Computed values

compound & symmetry & case & method & remark & result \\
\hline
Sn2Si3CGe4 & Imm2 & +2% biaxial strain in the (001) plane, other dimensions held & DFT-r2SCAN & - & DOS within ~0.2 eV of EF 0.097 states/eV per atom; strain energy 9.360 meV per atom; mean in-plane stress σ∥ (positive = tensile) 3.473 GPa \\
Pd2Co3Ge2Si3 & Cmmm & P = 2 GPa & DFT-PBEsol & - & DOS within ~0.2 eV of EF 0.512 states/eV per atom \\
TaNbMo2As4 & Pm & -2.4% biaxial strain in the (001) plane & DFT-PBE & - & DOS within ~0.2 eV of EF 0.578 states/eV per atom; strain energy 12.60 meV per atom; mean in-plane stress σ∥ (positive = tensile) -4.958 GPa \\
Cd4Rh2HgSi (cadmium rhodium mercury silicide) & R3m & - & DFT-r2SCAN & - & DOS within ~0.2 eV of EF 0.358 states/eV per atom \\
MnFe2Co3 intermetallic & Pmmm & - & DFT-r2SCAN & - & DOS within ~0.2 eV of EF 0.904 states/eV per atom; near-EF spin polarization -49.62 %; max. atomic spin moment ms 2.972 μ_B \\
B2 AlIr & Pm-3m & P = 4 GPa & DFT-PBE & doubtful & DOS within ~0.2 eV of EF 0.241 states/eV per atom \\
NiAgIn intermetallic & P63/mmc & - & DFT-PBE & - & DOS within ~0.2 eV of EF 0.530 states/eV per atom \\
YAu2 intermetallic & P6/mmm & P = 3 GPa & WC & - & DOS within ~0.2 eV of EF 0.686 states/eV per atom \\
TiSe & P63/mmc & +1.2% biaxial strain in the (0001) plane & WC & - & DOS within ~0.2 eV of EF 0.639 states/eV per atom \\
Ta2Nb2WC5 & R-3m & +1% biaxial strain in the (0001) plane & DFT-PBE & doubtful: the k-mesh, or the interpolation on it, may be too coarse & DOS within ~0.2 eV of EF 0.374 states/eV per atom \\
ZrWC2 (zirconium tungsten carbide) & Pmm2 & - & DFT-PBE & - & DOS within ~0.2 eV of EF 0.778 states/eV per atom; Fermi-surface average of vF 2.890 10⁵ m/s; Hill shear modulus 94.25 GPa; Hill-averaged Young's modulus 251.9 GPa; Voigt-Reuss-Hill Poisson ratio ν_VRH 0.336; longitudinal acoustic velocity (polycrystalline average) 6.064 km s⁻¹ \\
TiCrN2 (titanium chromium nitride) & P4/mmm & (110) in-plane biaxial strain of -1.2% & optB86b-vdW & - & DOS within ~0.2 eV of EF 0.392 states/eV per atom; Fermi-surface average of vF 4.869 10⁵ m/s; near-EF spin polarization 0.12 %; max. atomic spin moment ms 2.237 μ_B \\
YNi2Si2 (yttrium nickel silicide) & I4/mmm & - & DFT-PBEsol & - & DOS within ~0.2 eV of EF 0.612 states/eV per atom \\
InBSb2 & R3m & P = 4.5 GPa & optB88-vdW & - & DOS within ~0.2 eV of EF 0.228 states/eV per atom; Fermi-surface average of vF 4.767 10⁵ m/s \\
rutile VO2 & - & - & DFT-PBEsol & - & DOS within ~0.2 eV of EF 0.503 states/eV per atom; near-EF spin polarization 83.03 %; max. atomic spin moment ms 1.015 μ_B \\
Fe4PtNi3 & P4/mmm & +6.75% shear strain between [001] and [110] & DFT-PBEsol & - & DOS within ~0.2 eV of EF 0.671 states/eV per atom; near-EF spin polarization -34.96 %; max. atomic spin moment ms 2.635 μ_B; strain energy 22.09 meV per atom; τ 9.108 GPa \\